Simulation summary

1. Cd4Hg3S6Se [R3m]: Stillinger-Weber (force field) lowest optical phonon at the zone centre (negative if imaginary) 28.53 cm⁻¹
2. Cd4Mg2Se5Te [#156], at 0.5 GPa: HSE06 hybrid DFT calculated smallest direct gap 1.070 eV
3. H3SBr [#160]: HSE06+D3 calculated band gap 5.7 eV
4. Sr6Bi3IBr2 [#12], +4.5% biaxial strain in the (001) plane: GGA-PBEsol volume 38 Å³ per atom
5. CsLiSe (cesium lithium selenide) [#129]: DFT-LDA elastic Debye temperature 197.9 K
6. Ru-Cu-Al compound RuCuAl2 [#160], on the lattice of AgCuAl2: OFR2 calculated band gap 0.0 eV
7. CuAl2-type CuIn2: r2SCAN meta-GGA density of states within about 0.2 eV of the Fermi level 0.346 states/eV per atom
8. Ga4B2As3Sb3 [#156], +1% biaxial strain in the (0001) plane: B1WC volume 22 Å³ per atom
9. Ti-Nb-Cu-Al compound TiNbCu3Al3 [#99]: HSE06 hybrid DFT energy of formation -0.1 eV per atom
10. B6P2AsSb3 [#156]: MS1 volume 15 Å³ per atom
11. KCu2NbS4 [Ama2]: HSE06 hybrid DFT calculated band gap 2.8 eV
12. Cu2In [Cmcm], at 4 GPa: WC volume 14 Å³ per atom
13. Mg4Mn4Si3Ge [#107], +1.5% uniaxial strain along [110]: r2SCAN meta-GGA (remark: not the ground state; doubtful: the cells may be in different spin or electronic states, so their differences needn't come from the stated change) volume 17 Å³ per atom
14. Nb-Pd-Sn compound NbPd2Sn [#225]: r2SCAN meta-GGA density 10.30 g/cm³, mean distance to the nearest neighbour 2.811 Å, lattice constant a 6.492 Å, mean distance from the Nb site to its 8 nearest neighbours 2.811 Å
15. Al4P3As [#38], -4.5% biaxial strain in the (010) plane, other dimensions held: r2SCAN meta-GGA mean distance to the nearest neighbour 2.306 Å, shortest distance from Al to its first shell of neighbours 2.297 Å, longest distance from Al to its first shell of neighbours 2.371 Å
16. BiSbTe3 [#12]: DFT-LDA highest zone-centre vibration of the computed cell 160.8 cm⁻¹